Calculated properties

crystal  case  functional  remark  isotropic component of the ⁶⁹Ga hyperfine coupling tensor [MHz]  smallest-magnitude principal value of the ⁶⁹Ga hyperfine tensor [MHz]  ⁶⁹Ga hyperfine principal value (intermediate in magnitude) [MHz]  principal ⁶⁹Ga hyperfine coupling constant of largest magnitude [MHz]
amorphous InGaZnO4 with a low mass density of 4.75 g cm⁻³  Ga atom (neighbours O at 1.85, 1.86, 1.86 and 1.88 Å; nearest metal Zn at 2.82 Å; 1.75 Å from the defect) at an O vacancy with one H 3.6 Å away (charge 0; as H on metal; the missing O was bonded to 1 In, 2 Ga and 1 Zn; the metals nearest to the vacant site are Ga at 1.8 Å, Zn at 2.7 Å, Ga at 3.0 Å, Ga at 3.4 Å and Ga at 3.7 Å)  LAK on r²SCAN geometries  not checked against measurements; a learned potential made the glass; the isotropic part lacks core polarization; this form is never the stable one in HSE06  29.9  27.5  28.3  34.0